DFT results

C2H4 adsorbed on Mo(111) | RPBE//rev-vdW-DF2 (remark: the same calculation in rev-vdW-DF2 missed its lab check on binding energies) | harmonic ΔG_ads at 200 °C, 10 Pa: 0.37 eV | harmonic ΔG_ads at 300 °C, 10 Pa: 0.62 eV | harmonic ΔG_ads at 400 °C, 10 Pa: 0.86 eV
Ti(N(CH3)2)4 adsorbed on Si-terminated C49-TiSi2(021) (axes a < c < b) | r²SCAN+rVV10//rev-vdW-DF2 (remark: the same calculation in rev-vdW-DF2 missed its lab check on binding energies) | harmonic ΔG_ads at 200 °C, 10 Pa: -0.06 eV | harmonic ΔG_ads at 300 °C, 10 Pa: 0.33 eV | harmonic ΔG_ads at 400 °C, 10 Pa: 0.72 eV